Computed values

Q: What does r2SCAN shifted to the HSE06 gap give for monoclinic CuGaOS (space group P21/c)?
A: The b-axis refractive index at 589 nm is 2.21, the refractive index (589 nm, 6° from c) is 2.29 and the refractive index (589 nm, nearly ⊥ bc plane) is 2.84.

Task: estimate the r2SCAN+rVV10 shifted to the HSE06 gap result for monoclinic Tl2ReCl2F4 (space group C2/m).
Answer: refractive index (589 nm, 25° from c) 1.88, b-axis refractive index at 589 nm 1.93 and refractive index at 589 nm in a direction 22° from the a axis 2.04

Q: What does r2SCAN shifted to the HSE06 gap + spin-orbit coupling give for orthorhombic potassium lead tribromide (space group Cmcm)?
A: The refractive index n_a at 589 nm is 2.18, the b-axis refractive index at 589 nm is 2.15 and the refractive index for 589 nm light polarised parallel to the c-axis is 2.21.

Q: What does r2SCAN+U shifted to the HSE06 gap give for rhombohedral Ba7Ca2Mn3V2O20 (space group R-3m)?
A: The index of refraction at 589 nm for light polarized perpendicular to the c-axis is 2.06 and the refractive index for 589 nm light polarised parallel to the c-axis is 2.16.

Q: What does r2SCAN+rVV10 shifted to the HSE06 gap give for hexagonal Zr2I3Cl3 (space group P-62m)?
A: The index of refraction at 589 nm for light polarized perpendicular to the c-axis is 2.14 and the refractive index for 589 nm light polarised parallel to the c-axis is 0.77.

Q: What does r2SCAN shifted to the HSE06 gap give for monoclinic Ca2GaIrO6 (space group C2/m)?
A: The refractive index (589 nm, 39° from c) is 1.62, the refractive index at 589 nm in a direction 24° from the a axis is 1.85 and the refractive index at 589 nm in a direction 37° from the b axis is 2.72.

Task: estimate the r2SCAN shifted to the HSE06 gap result for monoclinic RbAu(SO4)2 (space group C2/m).
Answer: refractive index (589 nm, 20° from c) 1.63, b-axis refractive index at 589 nm 2.01 and refractive index at 589 nm in a direction 48° from the a axis 2.03

Task: estimate the r2SCAN shifted to the HSE06 gap result for CsCu3TiS4 (space group P21/m).
Answer: refractive index (589 nm, 8° from c) 2.48, b-axis refractive index at 589 nm 2.58 and refractive index (589 nm, nearly ⊥ bc plane) 2.85